Within RPBE//rev-vdW-DF2, Mo(CH<sub>2</sub>CHCHCH<sub>2</sub>)<sub>2</sub>* → Mo(CH<sub>2</sub>CHCHCH<sub>2</sub>)* + CH<sub>2</sub>CHCHCH<sub>2</sub>* on Mo(110) (remark: this method puts whole depositions too far uphill) is found to have a reaction energy E<sub>rxn</sub>, non-interacting separate adsorbates of -0.18 eV.
Mo(NH<sub>2</sub>)Br<sub>3</sub>(ad) → Mo(NH<sub>2</sub>)Br<sub>2</sub>(ad) + Br(ad) on β-Mo<sub>2</sub>N(001) (Mo/N-terminated) was studied in r2SCAN+rVV10//rev-vdW-DF2 (remark: this method puts whole depositions too far uphill; may include the slab's own magnetism), where its reaction energy E<sub>rxn</sub>, non-interacting separate adsorbates equals 0.24 eV.